harmonic transition-state theory on rev-vdW-DF2 run on MoCl(ads) → Mo(ads) + Cl(ads) on Si-covered Mo(321) (16.2 Si atoms/nm²), in-plane cell area 1.11 nm² (remark: this method missed its lab check on clean surfaces' barriers; the surface itself rearranges) finished: log10 of the forward rate constant in s⁻¹ (200 °C) = 5.7, log10 of the forward rate constant in s⁻¹ (300 °C) = 6.8, log10 of the forward rate constant in s⁻¹ (400 °C) = 7.6
harmonic transition-state theory on rev-vdW-DF2 run on the reaction EtCpH* → (EtCp)* + H* on Rh(111), EtCpH: 1-ethylcyclopentadiene (remark: this method missed its lab check on barriers) finished: log10 of the forward rate constant in s⁻¹ (200 °C) = 11.1, log10 of the forward rate constant in s⁻¹ (300 °C) = 11.5, log10 of the forward rate constant in s⁻¹ (400 °C) = 11.8, log10 of the backward rate constant in s⁻¹ (300 °C, per site at unit coverages) = 5.0, log10 of the reaction probability per collision from the gas (300 °C) = 0.0
harmonic transition-state theory on RPBE//rev-vdW-DF2 run on CH2C(CH)CH2* + O* → CH2C(C)CH2* + OH* step on the (10-15) surface of Ru finished: log10 of the forward rate constant in s⁻¹ (200 °C, per site at unit coverages) = -4.0, log10 of the forward rate constant in s⁻¹ (300 °C, per site at unit coverages) = -1.0, log10 of the forward rate constant in s⁻¹ (400 °C, per site at unit coverages) = 1.1, log10 of the backward rate constant in s⁻¹ (300 °C, per site at unit coverages) = -4.6
harmonic transition-state theory on RPBE//rev-vdW-DF2 run on CH3C(CH)CH2* → CH3C(CH)CH* + H* on the N-terminated ε-TaN(10-11) surface finished: log10 of the forward rate constant in s⁻¹ (200 °C) = 8.7, log10 of the forward rate constant in s⁻¹ (300 °C) = 9.5, log10 of the forward rate constant in s⁻¹ (400 °C) = 10.1, log10 of the backward rate constant in s⁻¹ (300 °C, per site at unit coverages) = 2.4
harmonic transition-state theory on rev-vdW-DF2 run on SiF2N(CH3)2(ads) → SiFN(CH3)2(ads) + F(ads) on Si-terminated IrSi(011) (axes b < a < c) (remark: this method missed its lab check on barriers) finished: log10 of the forward rate constant in s⁻¹ (200 °C) = 6.1, log10 of the forward rate constant in s⁻¹ (300 °C) = 7.3, log10 of the forward rate constant in s⁻¹ (400 °C) = 8.1, log10 of the backward rate constant in s⁻¹ (300 °C, per site at unit coverages) = 5.2
harmonic transition-state theory on RPBE//rev-vdW-DF2 run on the reaction WO2Cl* → WO2* + Cl* on W(110) finished: log10 of the forward rate constant in s⁻¹ (200 °C) = 5.3, log10 of the forward rate constant in s⁻¹ (300 °C) = 6.5, log10 of the forward rate constant in s⁻¹ (400 °C) = 7.4, log10 of the backward rate constant in s⁻¹ (300 °C, per site at unit coverages) = 3.4
harmonic transition-state theory on optB88-vdW//rev-vdW-DF2 run on cyclo[CH2CH2CH2CH2CH2]* → cyclo[CH2CH2CH2CH2CH]* + H* on N/Ti-terminated TiN(100) (remark: the same calculation in rev-vdW-DF2 missed its lab check on barriers) finished: log10 of the forward rate constant in s⁻¹ (200 °C) = -3.0, log10 of the forward rate constant in s⁻¹ (300 °C) = -0.5, log10 of the forward rate constant in s⁻¹ (400 °C) = 1.3, log10 of the backward rate constant in s⁻¹ (300 °C, per site at unit coverages) = 7.3, log10 of the reaction probability per collision from the gas (300 °C) = -11.5
harmonic transition-state theory on r2SCAN+rVV10//rev-vdW-DF2 run on SiF3I* → SiF2I* + F* on the Si-terminated C54-TiSi2(111) surface (remark: the same calculation in rev-vdW-DF2 missed its lab check on barriers; a lower path, on which other bonds change too, may exist; only an estimate, as no saddle converged) finished: log10 of the forward rate constant in s⁻¹ (200 °C) = 3.0, log10 of the forward rate constant in s⁻¹ (300 °C) = 4.6, log10 of the forward rate constant in s⁻¹ (400 °C) = 5.7, log10 of the backward rate constant in s⁻¹ (300 °C, per site at unit coverages) = 2.3, log10 of the reaction probability per collision from the gas (300 °C) = -9.0
harmonic transition-state theory on RPBE//rev-vdW-DF2 run on reaction AlH(acac)* → Al(acac)* + H* on Al/Sc-terminated Al3Sc(111), acac: acetylacetonate finished: log10 of the forward rate constant in s⁻¹ (200 °C) = 9.2, log10 of the forward rate constant in s⁻¹ (300 °C) = 9.7, log10 of the forward rate constant in s⁻¹ (400 °C) = 10.1, log10 of the backward rate constant in s⁻¹ (300 °C, per site at unit coverages) = 9.4
harmonic transition-state theory on rev-vdW-DF2 run on reaction Al(N(CH3)2)2Cl* → Al(N(CH3)2)Cl* + N(CH3)2* on Al-terminated θ-CuAl2(001) (remark: this method missed its lab check on barriers) finished: log10 of the forward rate constant in s⁻¹ (200 °C) = 8.0, log10 of the forward rate constant in s⁻¹ (300 °C) = 9.0, log10 of the forward rate constant in s⁻¹ (400 °C) = 9.7, log10 of the backward rate constant in s⁻¹ (300 °C, per site at unit coverages) = 10.0, log10 of the reaction probability per collision from the gas (300 °C) = 0.0
harmonic transition-state theory on r2SCAN+rVV10//rev-vdW-DF2 run on the reaction SiH2I* → SiHI* + H* on Si-terminated tetragonal MoSi2(112) (remark: the same calculation in rev-vdW-DF2 missed its lab check on barriers) finished: log10 of the forward rate constant in s⁻¹ (200 °C) = 6.1, log10 of the forward rate constant in s⁻¹ (300 °C) = 7.2, log10 of the forward rate constant in s⁻¹ (400 °C) = 8.0, log10 of the backward rate constant in s⁻¹ (300 °C, per site at unit coverages) = 3.5
harmonic transition-state theory on optB88-vdW//rev-vdW-DF2 run on cyclo[CH(O)CHCHCHCHCHCHCH]* + * → cyclo[CHCHCHCHCHCHCHCH]* + O* over Cu(111) (remark: the same calculation in rev-vdW-DF2 missed its lab check on barriers) finished: log10 of the forward rate constant in s⁻¹ (200 °C) = 11.2, log10 of the forward rate constant in s⁻¹ (300 °C) = 11.6, log10 of the forward rate constant in s⁻¹ (400 °C) = 11.9, log10 of the backward rate constant in s⁻¹ (300 °C, per site at unit coverages) = 5.5
harmonic transition-state theory on rev-vdW-DF2 run on Al(C2H5)3Cl* + RuCl(CO)3* → Al(C2H5)2Cl* + Ru(C2H5)Cl(CO)3* on RuAl(100) (Al termination) (remark: this method missed its lab check on barriers; a pose with a barely broken bond is lower; the barrier may be too low, as DFT didn't follow the whole path; the barrier may be far too high, as the path may not begin at the reactant's lowest pose; an earlier saddle may be higher) finished: log10 of the forward rate constant in s⁻¹ (200 °C, per site at unit coverages) = -10.6, log10 of the forward rate constant in s⁻¹ (300 °C, per site at unit coverages) = -6.3, log10 of the forward rate constant in s⁻¹ (400 °C, per site at unit coverages) = -3.3
harmonic transition-state theory on rev-vdW-DF2 run on the reaction HCO* → CH* + O* on Ir(111) precovered with 7.8 O per nm², 1.03 nm² cell (remark: this method missed its lab check on clean surfaces' barriers) finished: log10 of the forward rate constant in s⁻¹ (200 °C) = -6.1, log10 of the forward rate constant in s⁻¹ (300 °C) = -2.7, log10 of the forward rate constant in s⁻¹ (400 °C) = -0.4, log10 of the backward rate constant in s⁻¹ (300 °C, per site at unit coverages) = 5.0
harmonic transition-state theory on optB88-vdW//rev-vdW-DF2 run on reaction iPr-dad* → CH3CH(CH3)NCHCNCH(CH3)CH3* + H* on Si-terminated CoSi2(111), iPr-dad: 1,4-diisopropyl-1,4-diazabutadiene (remark: the same calculation in rev-vdW-DF2 missed its lab check on barriers; the barrier may be too low, as DFT didn't follow the whole path) finished: log10 of the forward rate constant in s⁻¹ (200 °C) = 9.1, log10 of the forward rate constant in s⁻¹ (300 °C) = 10.0, log10 of the forward rate constant in s⁻¹ (400 °C) = 10.6, log10 of the backward rate constant in s⁻¹ (300 °C, per site at unit coverages) = 7.0, log10 of the reaction probability per collision from the gas (300 °C) = 0.0
harmonic transition-state theory on RPBE//rev-vdW-DF2 run on CH3CH(CH)NC(CH3)N* + O* → CH3CH(C)NC(CH3)N* + OH* step on the (0001) surface of Co finished: log10 of the forward rate constant in s⁻¹ (200 °C, per site at unit coverages) = -0.5, log10 of the forward rate constant in s⁻¹ (300 °C, per site at unit coverages) = 1.9, log10 of the forward rate constant in s⁻¹ (400 °C, per site at unit coverages) = 3.6, log10 of the backward rate constant in s⁻¹ (300 °C, per site at unit coverages) = 0.2
harmonic transition-state theory on optB88-vdW//rev-vdW-DF2 run on H–O bond scission of OH* to H* + O* over the Al/Ni termination of NiAl(110) (remark: the same calculation in rev-vdW-DF2 missed its lab check on barriers) finished: log10 of the forward rate constant in s⁻¹ (200 °C) = 4.8, log10 of the forward rate constant in s⁻¹ (300 °C) = 6.2, log10 of the forward rate constant in s⁻¹ (400 °C) = 7.1, log10 of the backward rate constant in s⁻¹ (300 °C, per site at unit coverages) = 2.5
harmonic transition-state theory on RPBE//rev-vdW-DF2 run on the reaction Al(CH3CH(CH2)CH3)3* + TiF4* → Al(CH3CH(CH2)CH3)3F* + TiF3* on Al-terminated γ-TiAl(110) (remark: a lower path, on which other bonds change too, may exist; a much lower path may exist; further bonds break past the saddle) finished: log10 of the forward rate constant in s⁻¹ (200 °C, per site at unit coverages) = -8.1, log10 of the forward rate constant in s⁻¹ (300 °C, per site at unit coverages) = -4.2, log10 of the forward rate constant in s⁻¹ (400 °C, per site at unit coverages) = -1.4
harmonic transition-state theory on optB88-vdW//rev-vdW-DF2 run on dissociation of adsorbed N(CH3)3 into CH3N(CH2)CH3* and H* on Al-terminated Al3Ta(110) (remark: the same calculation in rev-vdW-DF2 missed its lab check on barriers) finished: log10 of the forward rate constant in s⁻¹ (200 °C) = -2.4, log10 of the forward rate constant in s⁻¹ (300 °C) = 0.2, log10 of the forward rate constant in s⁻¹ (400 °C) = 2.1, log10 of the reaction probability per collision from the gas (300 °C) = -7.2
harmonic transition-state theory on optB88-vdW//rev-vdW-DF2 run on bromine transfer from adsorbed TiBr4 to the Si-terminated TiSi(210) surface (b < c < a setting) to form adsorbed TiBr3 (remark: the same calculation in rev-vdW-DF2 missed its lab check on barriers) finished: log10 of the forward rate constant in s⁻¹ (200 °C) = 11.7, log10 of the forward rate constant in s⁻¹ (300 °C) = 11.8, log10 of the forward rate constant in s⁻¹ (400 °C) = 11.9, log10 of the backward rate constant in s⁻¹ (300 °C, per site at unit coverages) = 8.7, log10 of the reaction probability per collision from the gas (300 °C) = 0.0
harmonic transition-state theory on rev-vdW-DF2 run on CH3NC(CH3)NCH2 ligand detachment from Ir(CH3NC(CH3)NCH2)(CO)2* to give Ir(CO)2* and CH3NC(CH3)NCH2* on the Al/Ir termination of IrAl(110) (remark: this method missed its lab check on barriers) finished: log10 of the forward rate constant in s⁻¹ (200 °C) = 7.3, log10 of the forward rate constant in s⁻¹ (300 °C) = 8.2, log10 of the forward rate constant in s⁻¹ (400 °C) = 8.8, log10 of the backward rate constant in s⁻¹ (300 °C, per site at unit coverages) = 1.7